Calculated properties

δ′-Ti2N (I41/amd), -3% biaxial strain in the (100) plane by DFT-r2SCAN (remark: without LO-TO splitting) → highest zone-center phonon 707 cm-1
ordered SnS0.5Se1.5 (C2, No. 5) by DFT-r2SCAN (remark: without LO-TO splitting) → highest zone-center phonon 333 cm-1